Computed values

| Compound | Symmetry | System | Method | Result | measured |
|---|---|---|---|---|---|
| wurtzite AlAs | P63mc | - | GGA-PBEsol | average high-frequency dielectric constant 9.537 | AlAs (F-43m): electronic permittivity = 8.16 (300 K) |
| ordered Sn₀.₂₅Si₀.₇₅ | R3m | antimony on the silicon site (Sb(Si)) (next to 3 Si and 1 Sn), site fraction 1/21 | SCAN | calculated width of the largest electronic gap close to EF 0.329 eV; calculated E_LUMO − E_HOMO 0.000 eV | - |